First-principles data

- non-crystalline InGaZnO4, H atom (of a hydroxyl; nearest O at 0.991 and 1.83 Å; its O has In at 2.15 Å (which has 6 O), In at 2.25 Å (6 O), In at 2.51 Å (6 O)) at interstitial H (charge +1; as a hydroxyl; nearest metals In at 2.5 Å, In at 2.7 Å, Ga at 2.7 Å, Ga at 2.9 Å and In at 3.1 Å): HSE06 on r²SCAN geometries (remark: such values missed their lab check, which had only other elements; a learned potential made the glass) quadrupolar coupling C_Q(²H) 0.220 MHz, electric-field-gradient (EFG) asymmetry η 0.06
- amorphous indium-zinc oxide (1:3 In:Zn), H atom (of a hydroxyl; nearest O at 0.987 and 1.82 Å; its O has Zn at 1.98 Å (which has 4 O), In at 2.28 Å (5 O)) at interstitial H (charge +1; as a hydroxyl; nearest metals Zn at 2.3 Å, In at 2.7 Å, Zn at 2.7 Å, Zn at 2.8 Å and In at 2.8 Å): HSE06 on r²SCAN geometries (remark: such values missed their lab check, which had only other elements; a learned potential made the glass) quadrupolar coupling C_Q(²H) 0.234 MHz, electric-field-gradient (EFG) asymmetry η 0.02
- amorphous In-Ga-Zn-O (In:Ga:Zn = 2:1:3), H atom (of a hydroxyl; nearest O at 1.012 and 1.53 Å; its O has Zn at 1.98 Å (which has 4 O), In at 2.17 Å (4 O), In at 2.21 Å (6 O)) at interstitial H (charge -1; as a hydroxyl; nearest metals Zn at 2.4 Å, Ga at 2.5 Å, In at 2.7 Å, In at 2.7 Å and In at 2.7 Å): LAK on r²SCAN geometries (remark: such values missed their lab check, which had only other elements; a learned potential made the glass; metals trap two of the electrons, and in HSE06 such forms are almost never as stable as charge +1; includes a lasting rearrangement of the glass) quadrupolar coupling C_Q(²H) 0.157 MHz, electric-field-gradient (EFG) asymmetry η 0.04
- amorphous In-Ga-Zn-O (In:Ga:Zn = 5:1:3), H atom (neighbours In at 1.88 Å (which has 5 O), In at 2.06 Å (6 O); nearest O at 2.44 and 2.46 Å) at interstitial H (charge -1; as H on metal; nearest metals In at 1.9 Å, In at 2.1 Å, Ga at 2.2 Å, Zn at 3.0 Å and Zn at 3.1 Å): DFT (r2SCAN) (remark: such values missed their lab check, which had only other elements; a learned potential made the glass; usually not the lowest form at this charge) quadrupolar coupling C_Q(²H) 0.030 MHz, electric-field-gradient (EFG) asymmetry η 0.52